{"compound": "gas-phase reaction Hf(CH3)2Cp2 + Si(NH2)4 → Hf(CH3)(NH2)Cp2 + Si(CH3)(NH2)3", "system": "second reactant: a molecular model of an amino group; surface modeled: silicon nitride", "method": "transition-state theory with Eckart tunneling on ωB97M-V//ωB97X-D3(BJ)", "remark": "not checked against measurements; another of the model's groups binds in the highest saddle, which may lie too low", "base-10 logarithm of the limiting high-pressure rate constant k_∞ in cm³ molecule⁻¹ s⁻¹ at 100 °C": -29.5, "base-10 logarithm of the limiting high-pressure rate constant k_∞ in cm³ molecule⁻¹ s⁻¹ at 200 °C": -26.9, "base-10 logarithm of the limiting high-pressure rate constant k_∞ in cm³ molecule⁻¹ s⁻¹ at 300 °C": -25.1, "base-10 logarithm of the limiting high-pressure rate constant k_∞ in cm³ molecule⁻¹ s⁻¹ at 400 °C": -23.9}
{"compound": "gas-phase formation of Sn(NH₂NH)Cl₃ and HCl from SnCl₄ and N₂H₄ by protonolysis", "method": "transition-state theory with Eckart tunneling on PW6B95-D3(BJ)//ωB97X-D3(BJ)", "remark": "the same calculation in ωB97M-V missed its lab check on rates", "base-10 logarithm of the limiting high-pressure rate constant k_∞ in cm³ molecule⁻¹ s⁻¹ at 100 °C": -21.7, "base-10 logarithm of the limiting high-pressure rate constant k_∞ in cm³ molecule⁻¹ s⁻¹ at 200 °C": -20.0, "base-10 logarithm of the limiting high-pressure rate constant k_∞ in cm³ molecule⁻¹ s⁻¹ at 300 °C": -18.9, "base-10 logarithm of the limiting high-pressure rate constant k_∞ in cm³ molecule⁻¹ s⁻¹ at 400 °C": -18.1}
{"compound": "gas-phase reaction MoO2Br2 + Si(OH)(OSiH3)3 → MoO(OSi(OSiH3)3)(OH)Br2", "system": "second reactant: a molecular model of a lone silanol; surface modeled: silica", "method": "transition-state theory with Eckart tunneling on r2SCAN-D4//ωB97X-D3(BJ)", "remark": "not checked against measurements", "base-10 logarithm of the limiting high-pressure rate constant k_∞ in cm³ molecule⁻¹ s⁻¹ at 100 °C": -24.4, "base-10 logarithm of the limiting high-pressure rate constant k_∞ in cm³ molecule⁻¹ s⁻¹ at 200 °C": -23.1, "base-10 logarithm of the limiting high-pressure rate constant k_∞ in cm³ molecule⁻¹ s⁻¹ at 300 °C": -22.2, "base-10 logarithm of the limiting high-pressure rate constant k_∞ in cm³ molecule⁻¹ s⁻¹ at 400 °C": -21.5}
{"compound": "gas-phase reaction WF6 + B(OH)(OSiH3)2 → W(OB(OSiH3)2)F5 + HF", "system": "second reactant: a molecular model of boron's hydroxyl; surface modeled: silica", "method": "transition-state theory with Eckart tunneling on ωB97M-V//ωB97X-D3(BJ)", "remark": "not checked against measurements", "base-10 logarithm of the limiting high-pressure rate constant k_∞ in cm³ molecule⁻¹ s⁻¹ at 100 °C": -26.6, "base-10 logarithm of the limiting high-pressure rate constant k_∞ in cm³ molecule⁻¹ s⁻¹ at 200 °C": -24.2, "base-10 logarithm of the limiting high-pressure rate constant k_∞ in cm³ molecule⁻¹ s⁻¹ at 300 °C": -22.6, "base-10 logarithm of the limiting high-pressure rate constant k_∞ in cm³ molecule⁻¹ s⁻¹ at 400 °C": -21.5}